DFT results

Formula & Theory & Result \\
\hline
NV defect (q = −1) in 3C-SiC with Sn in three back positions and strain components of −1%, −1% and −2% & our DFT code (PBE, 216 sites) & axial ZFS parameter 1175 MHz; C-13 Fermi contact constant AFC at C1 88.9 MHz; anisotropic hyperfine constant b of ¹³C at C1 20.2 MHz \\
NV⁻ defect in diamond strained by (−1, −1, +0.5)% & VASP (PBE) & axial ZFS parameter 3162 MHz; anisotropic hyperfine constant b of ¹³C at C1 26.6 MHz \\